1. Ni2CoMn (100) in I4/mmm, #139, 5.2 Å thick film: N12 calculated band-gap energy 0.00 eV
2. SrBaGeS4 in P2_1/m, #11: r2SCAN E_form -1.71 eV/atom
3. Y2La3 (0001) in R-3m, #166, 14.6 Å thick film: r2SCAN E_vac − EF 3.12 eV
4. LaAg3Zn2 in P6/mmm, neutral Ag vacancy, 36-atom cell, from the pure elements: LDA (remark: doubtful: it includes the strain energy of another functional's geometry) ΔEf 1.33 eV
5. Cd8S4SeTe3 in P1: HSE06 calculated largest energy gap near the Fermi level 1.008 eV, calculated energy of the lowest unoccupied state relative to the highest occupied state 1.008 eV
6. VRbN2 in I-42d, #122: HSE06 volume 17.1 Å3/atom
7. BiSnNi (11-20) in R-3m, #166, 6.4 Å thick film: r2SCAN specific surface energy 0.71 J/m2
8. Ti6NO in R-3, #148: HSE06 N(E) within ~0.4 eV of EF 0.374 states/eV per atom
9. Nb4TeSe3S4 in Pm, #6: rVV10 mean interatomic distance between selenium and its 3 nearest neighbouring atoms 2.622 Å, mean interatomic distance between tellurium and its 3 nearest neighbouring atoms 2.854 Å
10. delafossite CoPtO2, Al replacing Pt (Al_Pt), 1/7 substitution: PBEsol (remark: doubtful) N(E) within ~0.4 eV of EF 0.282 states/eV per atom
11. AlNi2Pt6 (001) in C2/m, #12, 7.7 Å thick film: PBEsol E_vac − EF 5.35 eV
12. La2PTe in R3m, neutral P vacancy, 28-atom cell: TM N(E) within ~0.4 eV of EF 0.583 states/eV per atom
13. Bi2CuU (100) in P4/nmm, #129, 6.8 Å thick film: HISS (remark: not the ground state) magnetic moment 0.69 μ_B/atom
14. Ni5Si in Cmmm, #65, neutral N at an interstitial site (N_i), 36-site supercell: HSEsol largest atomic spin magnetic moment 0.848 μ_B
15. Ir3Ca5O12 in P-62m, #189, Na replacing Ir (Na_Ir), 1/6 substitution: PBEsol N(E) within ~0.4 eV of EF 0.572 states/eV per atom
16. PtSnS2Se2 in C2, #5: r2SCAN+rVV10 calculated energy of the lowest unoccupied state relative to the highest occupied state 0.000 eV
17. zinc monosulfide (ZnS) in P3m1, #156, Na replacing Zn (Na_Zn) (site 2 of 8), 1/24 substitution: PBEsol substitution energy 1.27 eV
18. NbRb2O3F (100) in I4mm, #107, 6.0 Å thick film: PBEsol E_vac − E_CBM 2.98 eV
19. Al5RuW2 in P4/mmm, #123, Pb replacing Al (Pb_Al) (next to 8 Al and 4 W), 1/20 substitution: AM05 N(E) within ~0.4 eV of EF 0.647 states/eV per atom
20. KNa2LaI6 in R3: B1WC volume 42.5 Å3/atom
21. Ir3VTi2 in P4/mmm, #123: BEEF-vdW N(E) within ~0.2 eV of EF 1.160 states/eV per atom
22. PtRh2 in I4/mmm, #139, neutral antisite Pt on the Rh sublattice (Pt_Rh), 27-atom host supercell, Pt-rich regime: LDA (remark: doubtful: it includes the strain energy of another functional's geometry) ΔEf -0.06 eV
23. TlAsTe2 in R3m, (11-20) surface, 8.3 Å film: HSE06 specific surface energy 0.09 J/m2
24. dizinc titanate (Zn2TiO4) in Imma, #74, Ga replacing Zn (Ga_Zn) (4-fold site), 1/8 substitution: r2SCAN (remark: doubtful: the moment doesn't fit the electron count, so bands are partly filled on this k-mesh) net spin magnetization integrated over the cell 0.721 μ_B, largest atomic spin magnetic moment 0.313 μ_B
25. Fe3Al in Fm-3m, Ti substituting for Al, 1 in 8: PBEsol N(E) within ~0.4 eV of EF 1.003 states/eV per atom, degree of spin polarisation around EF -18.60 %, net spin magnetization integrated over the cell 45.34 μ_B, largest atomic spin magnetic moment 2.381 μ_B
26. Al5Mo in P6_322, #182, Ru replacing Al (Ru_Al) (site 2 of 3), 1/40 substitution: r2SCAN+SOC N(E) within ~0.4 eV of EF 0.254 states/eV per atom
27. tantalum monoarsenide (TaAs) in P6_3/mmc, #194, (10-10)-oriented surface, 11.6 Å thick film: PBEsol E_vac − EF 4.47 eV
28. Zn2CdSTe2 in P3m1, #156, neutral Cd monovacancy (V_Cd), 24-site supercell: r2SCAN mean outward relaxation of the nearest neighbours around the defect -0.091 Å, largest atomic shift in the host crystal 0.214 Å
29. TbPo (110) in Fm-3m, #225, 9.0 Å thick film: HSE06 (remark: doubtful: it includes the strain energy of another functional's geometry) specific surface energy 0.51 J/m2
30. Sn2PtS3Se3 in P3m1, Sb substituting for Sn (site 2 of 2), 1 in 8: LDA (remark: doubtful: it includes the strain energy of another functional's geometry) substitution energy 0.83 eV
31. Cs2Ni3S4 in P63/mmc, Bi substituting for Ni, 1 in 12: MS0 (remark: doubtful: it includes the strain energy of another functional's geometry) substitution energy 2.31 eV
32. CaIrGa4 in Pmma, Hg substituting for Ga (next to 2 Ca, 8 Ga and 2 Ir), 1 in 16: vdW-DF N(E) within ~0.4 eV of EF 0.302 states/eV per atom